Computed values

| Formula | Space group | System | Method | Magnetic moment [Bohr magnetons per atom] |
|---|---|---|---|---|
| Co7Al | Fm-3m | +0.8% biaxial strain in the (001) plane | GGA-PBEsol | 1.2 |
| Fe4CoSi2 | R-3m | - | r²SCAN | 1.3 |
| Na2AuCoO4 | Pm | +2% biaxial strain in the (100) plane | GGA-PBEsol | 0.0 |
| VFe2 | I4/mmm | - | LDA | 1.0 |